Compound & Symmetry & Case & Functional & Remark & Result \\
\hline
interstitial oxygen near the interfaces of SiO2 on the polar basal faces of 4H-SiC & - & 0.6 Å into the amorphous SiO2 from interface 2, the C face, (000-1), of 4H-SiC against SiO2, bonded to 1 C + 2 Si at charge +2, bonded to 2 Si at charge -2 & DFT-HSE06 & one site in one model; a metastable level; this method missed its lab check; includes rebonding & vertical level above valence band of 4H-SiC (charge -1 to 0) 0.43 eV; relaxation energy after the vertical transition (charge -1 to 0) 2.69 eV; mass-weighted displacement ΔQ between the charge states (0/-1) 7.2 amu^½ Å \\
bismuth adatom on iridium (100) & - & - & RPBE & the same calculation in r2SCAN+rVV10 missed its lab check on barriers & hopping diffusion barrier in the easiest direction 0.863 eV \\
amorphous Ga-Zn mixed oxide with a molar Ga-to-Zn ratio of 1:1 & - & H atom (neighbours Ga at 1.60 Å (which has 4 O), Zn at 1.84 Å (3 O); nearest O at 2.80 and 2.81 Å) at an O vacancy holding one H (charge +1; as H on metal; the missing O was bonded to 2 Ga and 1 Zn; nearest metals Ga at 1.8 Å, Zn at 2.0 Å, Ga at 3.1 Å, Ga at 3.5 Å and Zn at 3.6 Å) & LAK on r2SCAN geometries & such values missed their lab check, which had only other elements; a learned potential made the glass & quadrupole coupling C_Q of ²H 0.090 MHz; field-gradient asymmetry η 0.10 \\
Al_W+V_S defect complex in free-standing 2H-WS2 single layer & - & - & DFT-HSE06 & not checked against measurements & formation energy when neutral (from fcc Al, bcc W and α-S) 5.11 eV \\
adsorbate-free Ni(111) surface & - & ordered monolayer of the phosphonic acid C8H19O3P (R-PO(OH)2 → RPO3* + H2, R = octyl) & rev-vdW-DF2 & this kind of calculation missed its lab check & packing density with the lowest energy per molecule (out of 3.21, 3.85 and 4.81) 3.21 molecules/nm² \\
a-In–Ga–Zn–O with cation ratio In:Ga:Zn = 2:1:3 & - & O atom (of a hydroxyl; neighbours Zn at 2.00 Å (which has 4 O), In at 2.14 Å (5 O), In at 2.15 Å (5 O); H at 0.980 Å; 0.98 Å from the defect) at an O vacancy with two H 3.6 and 3.9 Å away (charge +2; as one H on metal and a hydroxyl; the missing O was bonded to 1 In and 3 Zn; the metals nearest to the vacant site are Zn at 1.7 Å, Zn at 2.2 Å, Zn at 2.2 Å, In at 2.5 Å and Zn at 3.0 Å) & HSE06 on r2SCAN geometries & such values missed their lab check; a learned potential made the glass & quadrupole coupling C_Q of ¹⁷O -5.46 MHz; field-gradient asymmetry η 0.13 \\
cubic AlAs & - & nickel on the aluminum site, in its lowest form at each charge & DD-r2SCAN & not checked against measurements & lowest principal value of the elastic dipole (positive if it expands the crystal) (charge -2, Fermi level at the valence band top) -2.6 eV; middle principal value of the elastic dipole (positive if it expands the crystal) (charge -2, Fermi level at the valence band top) -0.2 eV; highest principal value of the elastic dipole (positive if it expands the crystal) (charge -2, Fermi level at the valence band top) -0.2 eV \\
a-In–Ga–Zn–O with cation ratio In:Ga:Zn = 1:4:1 & - & O atom (bonded to 2 Ga and 2 Zn; 3.67 Å from the defect) at an O vacancy holding one H (charge +1; as H on metal; the missing O was bonded to 3 Ga and 1 Zn; nearest metals Ga at 1.8 Å, Ga at 2.0 Å, Ga at 2.4 Å, Zn at 2.6 Å and Ga at 3.6 Å) & LAK on r2SCAN geometries & such values missed their lab check; a learned potential made the glass & quadrupole coupling C_Q of ¹⁷O -2.16 MHz \\
interstitial H near the interface of amorphous HfO2 on amorphous SiO2 & - & 1.8 Å into the amorphous HfO2 from interface 1, bonded to 1 O at charge +1, bonded to 2 Hf at charge -1 & DFT-HSE06 & one site in one model; its depth differs with its charge & net spin moment (charge state +1) 0.00 μB; length of the H atom's shortest bond, to O (charge state +1) 0.964 Å; intrinsic atomic orbital (IAO) charge of the H atom (charge state +1) 0.43 e \\
bare monoclinic HfO2(-111) & - & F atom (bonded to Hf of the surface) of reacted SF4 (split into F3S (on Hf and O) and F (on Hf)), coverage 0.76 per nm² & r2SCAN+rVV10 & other products may be lower & bond length F-Hf (to the surface) 1.92 Å; height above the adsorbate-free surface's top heavy atom 0.6 Å \\
α-cristobalite SiO2(101) surface with 4.9 single silanol groups per nm² & - & band of the bend of CH bonded to two C and Ru (mixed with the C-C stretch of CH bonded to two C and Ru; the 3rd highest in wavenumber of 5 such; 2 modes per cell) at the reacting site before the step O-Ru(C5H5)* + H2O + H2O → O-Ru(OH)* + CpH + H2O (earlier: RuCp2 binds at O-H and loses Cp as CpH), 1.6 nm² cell & r2SCAN+rVV10 & not checked against measurements & infrared intensity (per cell, field normal to the surface) 4.1 km/mol \\
BaZrO3 perovskite (2 Ga_Zr + 1 O vacancy per 8 f.u.) & - & lowest arrangement found, stress-free, space group Amm2, pseudocubic axes a ≤ b ≤ c & r2SCAN+rVV10 & not checked against measurements; its symmetry isn't settled; includes local shifts around the defects & mean polar displacement of Zr along a 0.000 Å; mean polar displacement of Zr along b 0.000 Å; mean polar displacement of Zr along c 0.000 Å; ionic polarization from formal charges 0.1 μC/cm² \\
interstitial B in the subsurface region of the N-terminated ε-TaN (10-11) surface & - & 1.2 B atoms/nm², most stable site 2.15 to 4.3 Å deep & rev-vdW-DF2 & - & height of B above the clean surface's top atoms -3.87 Å; distance from B to the nearest N 1.53 Å; distance from B to the nearest Ta 2.13 Å; Bader charge of B 0.46 e \\
amorphous Ga-Zn mixed oxide with a molar Ga-to-Zn ratio of 2:1 & - & O atom (bonded to 3 Ga; 2.53 Å from the defect) at interstitial H (charge -1; as a hydroxyl; nearest metals Ga at 2.4 Å, Ga at 2.4 Å, Ga at 2.7 Å, Zn at 2.8 Å and Ga at 3.1 Å) & DFT-r2SCAN & not checked against measurements; a learned potential made the glass; metals trap two of the electrons; includes a lasting rearrangement of the glass; without the cell's charged background, about 0.2 eV higher per unit of positive charge; with the core hole its sign may differ & initial-state O 1s binding-energy shift (relative to its element's mean in the defect-free film) 0.19 eV; initial-state O 1s binding-energy shift (relative to the same atom without the defect) 0.12 eV \\
amorphous In-Zn mixed oxide with a molar In-to-Zn ratio of 1:1 & - & Zn atom (bonded to 4 O; 3.78 Å from the defect) at an O vacancy (charge 0; the missing O was bonded to 1 In and 3 Zn; nearest metals In at 1.9 Å, Zn at 2.0 Å, Zn at 2.3 Å, Zn at 2.4 Å and In at 2.9 Å) & DFT-r2SCAN & such values missed their lab check; a learned potential made the glass; it may ionize in a larger cell & quadrupole coupling C_Q of ⁶⁷Zn -31.1 MHz; field-gradient asymmetry η 0.27 \\
bare Mo(110) & - & Zn atom (in CH3Zn; bonded to C, and to 3 Mo of the surface) of reacted ZnMe2 (split into CH3Zn (on Mo) and CH3 (on Mo)), coverage 0.89 per nm² & PBEsol ΔSCF on r2SCAN+rVV10 geometries & not checked against measurements; other products may be lower & core-level Zn 2p3/2 binding-energy shift (relative to Zn bonded to 2 C in gaseous ZnMe2, after adding the adsorbate-free surface's work function) -2.97 eV \\
cleavage of the Ga–O bond by HF in water for the GaF2(H2O)-OGa(OH)2(H2O) cluster model of Ga2O3 & - & 3 further explicit waters, etchant at 1 mol/L, a path on which the metal first binds the new group & ωB97M-V/SMD//B3LYP-D4 & this method missed its lab check; the change with temperature is unreliable; the metal has fewer neighbors than in many solids, so may react far more easily than its film; the metal may hold too few waters; ωB97M-V's barriers on metals are below measured ones; forms with a further bridge, which can be much lower, were left out & Gibbs energy barrier at 80 °C (largest rise from the reactants or any minimum reached first) 45.4 kJ/mol; log10 of the Eyring rate per bond in s⁻¹ (80 °C, 1 mol/L of etchant) 6.2 \\
Pt(CH2CHCH2)2 adsorbed on Si-terminated PtSi(011) (axes b < a < c) precovered with 15.8 Si per nm² & - & 1.58 nm² cell & r2SCAN+rVV10//rev-vdW-DF2 & the same calculation in rev-vdW-DF2 missed its lab check on clean surfaces; the surface itself rearranges; the search may have missed a lower arrangement of the layer; it binds differently on the clean surface & change in adsorption energy from the clean surface (positive if weaker) 1.17 eV \\
ordered Hf0.5Zr0.5O2 & Pc & carbon on the oxygen site adjacent to yttrium on the zirconium site, polar orthorhombic phase, Hf and Zr in alternate (001) planes, charge -1, on the O site with 2 Hf at 2.13 to 2.25 Å and 2 Zr at 2.13 to 2.26 Å, atom: C with 1 O at 1.59 Å, 2 Hf at 2.11 to 2.32 Å, 1 Zr at 2.12 Å and 1 Y at 2.45 Å, part of the defect & PBEsol ΔSCF on r2SCAN geometries & such values missed their lab check & core-level C 1s binding-energy shift (relative to C on O's site at charge -2) 2.43 eV \\
S on O's site near the interface of amorphous HfO2 on monolayer MoS2 & - & 0.9 Å into the amorphous HfO2 from interface 2, at a site bonded to 3 Hf & HSE06+D3(BJ) & one site in one model; a nearby site is lower; a lower state of another sort isn't counted; includes a wider rearrangement of the stack; this method missed its lab check & transition level above valence band of monolayer MoS2 (+2/0) 1.53 eV; transition level below conduction band of monolayer MoS2 (+2/0) 0.59 eV; transition level above valence band of amorphous HfO2 (+2/0) 2.44 eV; transition level below conduction band of amorphous HfO2 (+2/0) 3.11 eV \\
RuSi & Pm-3m & under a constant hydrostatic pressure of 8 GPa, in shear on (110) along [001], other stresses relaxed, stress and strain counted from the hydrostatic state & DFT-r2SCAN & - & volume change (at 1.4% shear strain) 0.0 %; volume change (at 3.5% shear strain) 0.1 %; volume change (at 7% shear strain) 0.4 %; volume change (at 10.5% shear strain) 0.9 % \\
monoclinic ZrO2 & - & gallium on the zirconium site adjacent to nitrogen on the oxygen site, charge +1, spin 1/2, on the O site with 3 Zr at a mean 2.09 Å, about C1 symmetry, nucleus: Zr with 6 O at 2.03 to 2.30 Å and 1 N at 2.23 Å, 2.23 Å from the atom with the most spin & DD-PBE0 on HSE06 geometries & this charge is never the stable one; the isotropic part lacks core polarization & axial ⁹¹Zr hyperfine coupling b (A∥ = a + 2b) 0.48 MHz \\
the reaction HCOOH* → HCO* + OH* on Rh(111) precovered with 3.0 PF3 per nm² & - & 1.01 nm² cell & harmonic transition-state theory on rev-vdW-DF2 & this method missed its lab check on clean surfaces' barriers; the barrier may be too high, as the path starts above the reactants' lowest state & log10 of the forward rate constant in s⁻¹ (200 °C) 6.1; log10 of the forward rate constant in s⁻¹ (300 °C) 7.2; log10 of the forward rate constant in s⁻¹ (400 °C) 7.9; log10 of the backward rate constant in s⁻¹ (300 °C, per site at unit coverages) 7.2 \\
second transition state in the aqueous oxidation of the Si-H bond of Si(SiH3)2(OH)-H (a cluster model of silicon) by ClO⁻ & - & 3 further explicit waters, etchant at 1 mol/L, multistep oxidation; at this point: H-O forms, Si-H breaks and O-Cl breaks & B3LYP-D4/C-PCM & - & Si-H distance (bond to the leaving group) 1.574 Å; magnitude of the imaginary frequency 421 cm-1 \\